Calculated properties

Q: What does hybrid DFT (HSE06) give for Ir_Ga in hexagonal GaN (charge 0, spin 1, about Cs symmetry, nucleus: Ir with 4 N at 2.02 to 2.13 Å, part of the defect and with the most spin) (remark: transition-metal guests' couplings missed their lab check; much of the isotropic part may be the PAW potential's error; the PAW potential made test molecules' isotropic parts too large; the orbital term is left out, and may be large; the isotropic part lacks core polarization; in a test radical the isotropic part was over 25% off the all-electron value)?
A: The principal ¹⁹³Ir hyperfine value (smallest in size) is -43.1 MHz, the principal ¹⁹³Ir hyperfine value (middle in size) is -47.2 MHz and the principal ¹⁹³Ir hyperfine value (largest in size) is -94.7 MHz.